Simulation summary

Within DFT-r2SCAN, Rh6Ga5Al (Immm) is found to have an aluminum 3p occupation number per atom of 2.0 and a centre of gravity of the occupied Al 3p states with respect to the Fermi energy of -5.05 eV.

FePd2Se2 (Ibam, orthorhombic) was studied in DFT-r2SCAN, where its iron 3d occupation number per atom equals 6.6, its centre of gravity of the occupied Fe 3d states with respect to the Fermi energy equals -3.06 eV, its palladium 4d occupation number per atom equals 9.2, its centre of gravity of the occupied Pd 4d states with respect to the Fermi energy equals -2.74 eV, its selenium 4p occupation number per atom equals 4.4 and its centre of gravity of the occupied Se 4p states with respect to the Fermi energy equals -4.61 eV.

Within DFT-r2SCAN, Be2Eu2O7Si (P-421m, tetragonal) is found to have an oxygen 2p occupation number per atom of 5.0 and an O 2p-band center vs. VBM (occupied states) of -2.79 eV.

Within DFT-r2SCAN, HfZr2Ni4Bi2Sb2 (I-42m) is found to have an antimony 5p occupation number per atom of 3.7 and a Sb 5p-band center vs. VBM (occupied states) of -3.42 eV.